DFT results

LiHgBiF$_{6}$ in P3 | HSE06 | calculated band gap: 4.7 eV
AcSBr in P4/nmm | HSE06 | calculated band gap: 4.2 eV
CoPt3 in Pm-3m, +1.5% biaxial strain in the (001) plane | HSE06 | calculated band gap: 0.0 eV
TiWCu in P4/nmm, +3.6% biaxial strain in the (110) plane | LDA | calculated band gap: 0.0 eV
α-PbO in P4/nmm, +3% biaxial strain in the (110) plane, other dimensions held | B3PW91 | calculated band gap: 2.6 eV [expt.: unstrained PbO (α, P4/nmm): band gap 1.96 eV (direct)]
Cu$_{2}$Al in C2/m | r²SCAN+SOC | calculated band gap: 0.0 eV
Cs3La3TeS5 in Cm | PBEsol | calculated band gap: 2.3 eV
ordered Mg$_{0.25}$Cd$_{0.75}$S$_{0.75}$Te$_{0.25}$ in Pmn2$_{1}$, on the lattice of MgHg3S3Te | r²SCAN+D4 | calculated band gap: 1.9 eV
Ge6STe5 in P-3m1 | HSE06 | calculated band gap: 0.5 eV
AgBiW$_{2}$O$_{8}$ in I$\bar{4}$ | DD-r²SCANH+SOC | calculated band gap: 3.8 eV
ordered In$_{0.25}$Ga$_{0.75}$As$_{0.75}$Sb$_{0.25}$ in Pm | r²SCAN+rVV10 | calculated band gap: 0.0 eV
Ir$_{3}$Ru in Imm2 | r²SCAN+SOC | calculated band gap: 0.0 eV
Cu3P2 in P-4m2 | HSEsol | calculated band gap: 0.0 eV
WO$_{3}$ in Pbcm, -1.5% uniaxial strain along [100] | HISS+SOC | calculated band gap: 3.2 eV [expt.: unstrained WO3 (P21/c): band gap 2.6 eV]
TaNiCu2 in P4/mmm | HSE06 | calculated band gap: 0.0 eV
ZrCuSi$_{2}$ in P4/nmm | LDA | calculated band gap: 0.0 eV
hafnon (HfSiO$_{4}$), +1.5% shear strain between [110] and [001] | SCAN | calculated band gap: 5.9 eV [expt.: unstrained HfSiO4 (amorphous): band gap 6.0 eV]
α-SrSiO$_{3}$, +2.4% biaxial strain in the (001) plane | PBEsol | calculated band gap: 4.6 eV
ordered In$_{0.25}$Ga$_{0.25}$Al$_{0.5}$N in C2/m | DD-RSH-CAM | calculated band gap: 3.8 eV
KNa2SbO4 in I-42m, on the lattice of RbNa2SbO4 | LDA | calculated band gap: 2.6 eV
beta-Mg$_{2}$Si, +3% shear strain between [001] and [110] | HSE12 | calculated band gap: 0.6 eV [expt.: unstrained Mg2Si (antifluorite, Fm-3m): band gap 0.77 eV (0 K, indirect)]
Zr$_{8}$LiPdAg$_{2}$ in I4/mmm, +1.5% shear strain between [100] and [001] | HSE12 | calculated band gap: 0.0 eV
Ni$_{2}$InSn in P6$_{3}$/mmc | HSE06 | calculated band gap: 0.0 eV
greenockite (CdS), +2% uniaxial strain along [11-20], other dimensions held | PBEsol | calculated band gap: 1.0 eV [expt.: unstrained CdS (P63mc): band gap 2.4 eV (bulk)]
BeO2 in Pa-3 | WC | calculated band gap: 4.1 eV
RbBrF$_{2}$ in R$\bar{3}$m | HSE06 | calculated band gap: 4.6 eV
pyrite-type MgSe$_{2}$ | LDA | calculated band gap: 1.6 eV
scheelite-type BaWO$_{4}$, at 3 GPa | HSE03+SOC | calculated band gap: 6.0 eV
ordered In$_{0.4}$Ga$_{0.6}$P$_{0.2}$As$_{0.8}$ in R3m | HSE06 | calculated band gap: 0.8 eV
Be$_{3}$SO$_{2}$ in Cmc2$_{1}$ | r²SCANh | calculated band gap: 6.7 eV
Y$_{2}$AlSi$_{2}$ in Immm, -0.5% biaxial strain in the (001) plane | HSE06 | calculated band gap: 0.0 eV
KInH$_{2}$F$_{4}$ in I422 | DD-r²SCANH+SOC | calculated band gap: 6.4 eV